Simulation summary

Formula & Space group & Case & Functional & Remark & Result \\
\hline
NiSi & Pnma, #62 & Ag diffusion via vacancies, on Ni's site, paired with a vacancy of Ni, axes b < a < c & RPBE on r2SCAN geometries & not checked against measurements & vacancy–solute binding energy, positive for attraction 0.20 eV \\
OH-terminated amorphous SiO2 (4.1 OH nm⁻²) & - & reaction Ru(PhEt)(Et-chd) → Ru(PhEt)* + Et-chd (Ru(PhEt)(Et-chd) = (1-ethyl-1,4-cyclohexadiene)(ethylbenzene)ruthenium) at a full inhibitor layer of bis(dimethylamino)dimethylsilane (bound by SiMe2(NMe2)2 + H* → SiC4H12N* + C2H7N; 2.1 per nm²), 1.45 nm² cell, gas at 10 Pa & transition-state theory on HSE06-D3(BJ)//r2SCAN+rVV10 & not checked against measurements; from a constrained structure, not a true saddle; one patch of a glass that a learned potential made; the slab has a lower form; the true top may be higher; with estimated vibrations & E_a(from adsorbed state, 250 °C) in the Arrhenius rate law 3.03 eV; log10(k/s⁻¹) from the adsorbed state at 250 °C -16.1; log10 γ (γ = reaction probability per collision) at 250 °C -27.3 \\
bixbyite In2O3 & - & substitutional Cu on the In site (Cu_{In}), charge -1, spin 1/2, on the In site with 6 O at a mean 2.19 Å, about C2 symmetry, nucleus: O with 1 Cu at 1.99 Å and 3 In at 2.18 to 2.21 Å, 1.99 Å from the atom with the most spin, mean of 2 alike & HSE06 hybrid DFT & - & principal component of A(¹⁷O) with the smallest absolute value -33.0 MHz; ¹⁷O principal hyperfine coupling constant (middle by magnitude) -33.0 MHz; ¹⁷O principal hyperfine coupling constant (largest in magnitude) -68.3 MHz; core contribution to the ¹⁷O Fermi contact term 9.14 MHz \\
ZrO2 & Pca21 & interstitial Ru & HSE06 hybrid DFT & a lower state may be missing; less sure for a partly filled d or f shell; the host's gap may be too narrow; this method missed its lab check & transition level (4+/3+) above E_v 1.11 eV; transition level (4+/3+) below E_c 4.42 eV; triple donor level (3+/2+) above E_v 1.84 eV; triple donor level (3+/2+) below E_c 3.69 eV; transition level (2+/0) above E_v 3.62 eV; transition level (2+/0) below E_c 1.90 eV \\
InGaZnO4 (amorphous, bare surface) & - & reaction GaMe3 → GaMe2* + Me* (dissociative adsorption), 1.16 nm² cell & HSE06-D3(BJ)//r2SCAN+rVV10 & one patch of a glass that a learned potential made & theoretical thin-slab band gap including surface states before the reaction 2.99 eV; pre-reaction HOMO level of the slab relative to E_vac -8.02 eV; slab LUMO energy relative to vacuum before the reaction step -5.03 eV; theoretical electronic gap of the thin slab model with its surface states after reaction and before any product desorbs 2.34 eV \\
4H-SiC & P63mc, #186 & substitutional Au on the C site (Au_{C}), 4H polytype, hexagonal (h) C site, charge +1, no free-carrier scattering, 1e20 defects/cm³, averaged over directions & PBEsol (partly with r2SCAN force constants) + T-matrix and Boltzmann transport & the same calculation in r2SCAN missed its lab check on dopants that give free carriers; the defect's scattering is probably a little low; from a small supercell, whose images affect the defect strongly & phonon thermal conductivity degradation (T = 300 K) 81 %; Δ(1/κ) at room temperature 9.9 m K/kW \\
Pd_4 on α-Al2O3(0001) with 15.3 μ-OH per nm² (hydroxylated surface) & - & lowest form found, unreacted with the surface & HSE06+D3(BJ)//r2SCAN+rVV10 & the same calculation in r2SCAN+rVV10 missed its lab check; a much lower form may have been missed; the program warned about an electronic state & per-atom dissociation energy of the supported cluster into isolated adatoms 0.80 eV \\
reaction of adsorbed cyclo[C(O)CH2CHCHCHCHCHCH] with adsorbed O to adsorbed cyclo[C(O)CHCHCHCHCHCHCH] and OH on Cu(111) & - & - & RPBE//rev-vdW-DF2 & - & reaction barrier referenced to the separately adsorbed reactants 0.61 eV \\
H_i near the a-HfO2/a-Al2O3 interface & - & 4.6 Å into the amorphous Al2O3 from interface 2, bonded to 1 O at charge +1, bonded to 2 Al at charge -1 & HSE06 hybrid DFT & one site in one model & net spin moment of the cell at charge +1 0.00 μ_B; closest-neighbor bond length of the H atom, to O, charge state +1 1.023 Å; IAO partial charge on H (charge state +1) 0.38 e \\
gas-phase reaction SbH2(NHtBu) → SbH2 + NHtBu & - & - & a collision-limit estimate on ωB97M(2)//PBE0-D3(BJ) & not checked against measurements & log10 of the upper limit to the high-pressure-limit rate constant (s⁻¹) at 200 °C -7.4; log10 of the upper limit to the high-pressure-limit rate constant (s⁻¹) at 300 °C -2.9; log10 of the upper limit to the high-pressure-limit rate constant (s⁻¹) at 400 °C 0.3 \\
ion-pair production in the gas phase (e + GaH2(PH3) → GaH(PH3)⁺ + H⁻ + e) & - & - & B2GP-PLYP-D3(BJ)//ωB97X-D3(BJ) & not checked against measurements & E_th (thermochemical, 0 K) 8.58 eV \\
the reaction SiH3SiH2* → SiH3* + SiH2* on Ru(10-15) & - & - & RPBE//rev-vdW-DF2 & an adsorbate has partly split; a lower path, on which other bonds change too, may exist & activation energy from the adsorbed reactant 0.29 eV \\
the aqueous cleavage of the B-O bond of B(OH)2-OPO(OH)2 (a cluster model of borophosphosilicate glass) by water (helped by H3PO4) & - & 3 further explicit waters, etchant at 1 mol/L, associative path & LC-ωPBE-D3(BJ)/SMD//B3LYP-D4 & this method missed its lab check; the change with temperature is unreliable & log10 of the per-bond transition state theory rate in s⁻¹ at 80 °C in 1 M etchant 7.5; log10 of the per-bond transition state theory rate in s⁻¹ at 160 °C in 1 M etchant 6.9 \\
intermediate of the gas-phase silylation Rh(CH2CHCHCH2)Cp + SiH4 → Rh(CH2CHCHCH2)(SiH3) + CpH & - & singlet, whose only reacting bonds are the old Rh-C and the new Rh-Si, off the path & ωB97X-D3(BJ) & - & entropy relative to the separated reactants at 298 K and 1 bar -132.6 J/(mol K); length of the additional Rh-H bond between the two reactants 1.55 Å; Mayer bond order (MBO) of the additional Rh–H bond linking the reactants 0.72; sum of Hirshfeld atomic charges Σq over the fragment from reactant 1 0.20 e \\
gas-phase dissociative ionization e⁻ + GeMe3(SiH3) → GeMe2(SiH3) + CH3⁺ + 2 e⁻ & - & - & r2SCAN-D4//ωB97X-D3(BJ) & not checked against measurements & E_th (thermochemical, 0 K) 13.17 eV \\
amorphous In-Ga-Zn oxide (In:Ga:Zn = 1:3:6) & - & Ga atom (neighbours O at 1.85, 1.86 and 1.91 Å; H at 1.54 Å; nearest metal Zn at 3.01 Å; 1.54 Å from the defect) at an O vacancy holding one H (charge -1; as H on metal; the missing O was bonded to 1 In, 1 Ga and 1 Zn; nearest metals Ga at 2.1 Å, Zn at 2.3 Å, Zn at 3.1 Å, In at 3.4 Å and Zn at 3.5 Å) & r2SCAN meta-GGA & not checked against measurements; a learned potential made the glass; it may ionize in a larger cell; metals trap two of the electrons, and in HSE06 such forms are almost never as stable as charge +1; without the cell's charged background, about 0.2 eV higher per unit of positive charge; with the core hole its sign may differ & initial-state Ga 1s core-level binding energy shift relative to the Ga average in the defect-free film 0.00 eV; initial-state gallium 1s core-electron binding energy minus that of the same atom without the defect -0.28 eV \\
surface-fluorinated (-111)-oriented monoclinic HfO2 (fluorine areal density 18.3 nm⁻²) & - & surface Hf atom (bonded to 4 F and O, and to C of the adsorbate; 0.2 Å below the adsorbate-free surface's top heavy atom) beside reacted InMe3 (split into C2H6In (on F) and CH3 (on Hf)), coverage 0.76 per nm² & PBEsol ΔSCF on r2SCAN+rVV10 geometries & its lab check passed, but had no case like this; the surface is metastable, as it has a lower form; other products may be lower; less sure for a transition metal in a compound & ΔE_B(Hf 4f7/2) relative to the substrate line 0.65 eV \\
Ir(cyclo[CCHCHCHCH])(cod)* dissociation on Ir(111) (yielding Ir(cod)* + cyclo[CCHCHCHCH]*) & - & cod: 1,5-cyclooctadiene & harmonic transition-state theory on RPBE//rev-vdW-DF2 & the saddle has no imaginary mode on a rigid slab & log10(k_f/s⁻¹) at 200 °C 8.7; log10(k_f/s⁻¹) at 300 °C 9.6; log10(k_f/s⁻¹) at 400 °C 10.1; 300 °C reverse rate constant per site at unit coverages, log10(k/s⁻¹) 11.3 \\
cubic BAs & - & interstitial Ni (Ni_{i}), neutral & r2SCAN meta-GGA & rough, as an atom is too loosely held to be harmonic & on-site IFC of Ni (isotropic) 3.0 eV/Å² \\
clean Si(001)-2×1, with its top layer of Ge & - & reaction N (adatom) + Ge (top layer) → N (top layer) + Ge (adatom) (incorporation of an adatom), 2.36 nm² cell & rev-vdW-DF2//r2SCAN+rVV10 & not checked against measurements & incorporation energy (negative if favourable) -1.02 eV \\
O diffusion along the Σ3 (110) twist grain boundary in bcc Mo & - & - & RPBE & the same calculation in r2SCAN missed its lab check & Q ∥ [1-12] (incl. any defect formation) 0.80 eV; Q ∥ [1-1-1] (incl. any defect formation) 0.87 eV \\
clean p(2×2) Si(100) with tilted (buckled) surface dimers and adsorbed SiI4 & - & coverage 0.85 per nm², reacted: split into SiI2 (on Si) and 2 × I (on Si), 2 I-Si bonds opened & RPBE-D3//r2SCAN+rVV10 & the same calculation in r2SCAN+rVV10 missed its lab check; other products may be lower & reactive adsorption energy relative to the gas-phase molecule (negative = exothermic) -3.65 eV \\
[Ce(C6H5O2)(H2O)7]2+ cation in aqueous media & - & capped square antiprismatic, doublet, ligand bound by 1 phenolic O and 1 phenolic OH, protonated at coordinated phenolic O; ligand, in any protonation state: catecholate & B3LYP-D4/C-PCM with no outer waters & - & bond length from Ce to the ligand's phenolic O 2.320 Å; bond length from Ce to the ligand's phenolic OH 2.675 Å; shortest Ce–O_w bond distance 2.600 Å; longest Ce–water bond distance 2.716 Å \\
gaseous IrO2H2 & - & name: dihydridodioxoiridium & ωB97M-V//ωB97X-D3(BJ) & - & contribution of oxygen 2p atomic orbitals to the molecular orbital that loses an electron on vertical ionization 57 %; contribution of iridium 5d atomic orbitals to the molecular orbital that loses an electron on vertical ionization 43 %; RMS radius of the vertically ionized orbital 1.5 Å \\